## Li3CuS2 (space group Ibam, orthorhombic)
an optimally tuned hybrid (PBE-based) results
short-range HFX fraction αSR (tuned): 27.9 %
spread Ω of the Wannier function used in the optimal tuning: 0.62 Å²

## Ag2PSe3 (silver hexaselenohypodiphosphate) (space group P-1, triclinic)
r2SCAN+D4 results
magnetic moment: 0.00 μB/atom

## Rb2I3Br3 (space group Pmc21)
r2SCAN+rVV10 results
magnetic moment: 0.00 μB/atom

## Tc2FeB2 (space group P4/mbm, tetragonal)
r²SCAN results
largest atom-resolved magnetic moment: 2.85 μ_B
magnetisation μ0M: 0.00 T
absolute value of the spin polarization at EF: 0.0 %
energy of the lowest non-ferromagnetic order relative to the ferromagnetic state: -78 meV per magnetic atom

## MgBe5N4 (space group R3m, rhombohedral)
HSEsol results
calculated minimum direct energy gap: 4.94 eV
ρ_calc: 2.94 g/cm3
energy relative to competing phases: 66 meV atom⁻¹

## fluorite TiO2 (space group Fm-3m)
PBE results
ρ_calc: 4.71 g/cm3
energy relative to competing phases: 311 meV atom⁻¹
energy of cohesion: 6.59 eV/atom
experiment: TiO2 (phase not stated): cohesive energy = 6.45 eV per atom (heats of formation); TiO2 (tetragonal): density = 4.26 g/cm³ (colourless tetragonal form)

## Fe2TiO4 (ferrous orthotitanate) (space group C2/m, monoclinic)
r2SCAN+U results
formation enthalpy: -2.25 eV/atom
experiment: Fe2TiO4 (ulvospinel, Fd-3m): formation enthalpy = -1488.5 kJ/mol, or -2.2039 eV/atom (298 K)

## V2O3F (space group Amm2)
PBE0 results
Eg^PBE0: 2.71 eV

## MnCr2V3O6(OH)6 (space group P1)
r2SCAN+U+rVV10 results
remark: the magnetic order is undecided
magnetic moment: 0.08 μB/atom

## KV2F6 (space group P4/mmm, tetragonal)
r²SCAN results
ρ_calc: 3.32 g/cm3
energy relative to competing phases: -5 meV atom⁻¹
energy of cohesion: 4.92 eV/atom
DOS(EF): 0.56 per eV per atom

## Bi4FeSe4 (space group P-3m1, trigonal)
r²SCAN results
ρ_calc: 7.57 g/cm3
energy of cohesion: 2.90 eV/atom
DOS(EF): 0.138 per eV per atom

## Cd2SI2 (space group P3m1, trigonal)
r2SCAN+D3 results
mean atomic volume: 31.5 Å³/atom